DFT results

ZnRh2SnO6 (space group P21) / r2SCAN+rVV10 / formation energy per atom -1.37 eV/atom
In2CrO5 (space group Pnma) / r2SCAN+U / compression modulus 192 GPa
triclinic ScTi$_3$N$_5$ (space group P$\bar{1}$, #2) / r²SCAN / formation energy per atom -1.73 eV/atom
trigonal CuSe (space group P$\bar{3}$m1, #164), non-spin-polarized / r2SCAN+rVV10 / formation energy per atom -0.19 eV/atom [lab value: CuSe (α, P63/mmc): formation enthalpy -39.5 kJ/mol (298.15 K, direct synthesis calorimetry)]
orthorhombic Ti$_3$PtP$_2$ (space group Pmm2, #25) / r2SCAN+rVV10 / average volume per atom 14.3 A^3/atom
Y2Mn2O5 (space group P-3m1) / r2SCAN+U / average volume per atom 13.2 A^3/atom
SrO (space group I-43d) / r²SCAN / magnetic moment per atom 0.00 μB/atom
orthorhombic RuCuZn$_2$(130) surface (space group Cmcm, #63) / r²SCAN / surface energy per unit area 1.81 J m-2
monoclinic Na$_2$Mn(SeO$_4$)$_2$·2H$_2$O (space group P2$_1$/c, #14) / r2SCAN+U / magnetic moment per atom 0.00 μB/atom
orthorhombic CuO (space group Pbam, #55) / r2SCAN+U / calculated min. direct gap 1.18 eV
trigonal W$_2$SiO$_6$ (space group P$\bar{3}$m1, #164) / r²SCAN / formation energy per atom -2.33 eV/atom
Ca2ZrS4 (space group Pnma) / r2SCAN+rVV10 / crystal density 3.18 g/cm³ / decomposition energy (negative if stable) 39 meV/atom / atomization energy per atom 5.40 eV/atom